Calculated properties

r²SCAN on HSE06 geometries predicts that As on Si's site next to interstitial N in diamond cubic Si in Fd-3m (charge +1, spin 1/2, about C1 symmetry, nucleus: Si with 4 Si at 2.33 to 2.36 Å, 3.72 Å from the atom with the most spin, the higher in isotropic coupling's size of 2 such) (remark: this charge is never the stable one) has a Voronoi spin population of the atom of 0.031 electrons.

PBEsol on HSE06 geometries gives the point defect Co_Si in 4H-SiC (4H polytype, charge 0, spin 1/2, on the hexagonal site of Si, about Cs symmetry, nucleus: Si with 4 C at 1.88 to 1.90 Å, 3.08 Å from the atom with the most spin, mean of 2 alike) (remark: may be spin-contaminated) a Voronoi spin population of the atom of 0.003 electrons.

DD-PBE0 on HSE06 geometries gives the point defect Ru_Hf in m-HfO2 (charge 0, spin 1, about C1 symmetry, nucleus: Hf with 7 O at 2.04 to 2.22 Å, 3.16 Å from the atom with the most spin) a Voronoi spin population of the atom of 0.001 electrons.

DD-PBE0 on HSE06 geometries gives the Al_Si-V_O complex in α-quartz SiO2 in P3221 (charge 0, spin 1/2, about C1 symmetry, nucleus: Si with 3 O at 1.60 to 1.61 Å, with the most spin) (remark: this charge is never the stable one) a Voronoi spin population of the atom of 0.570 electrons.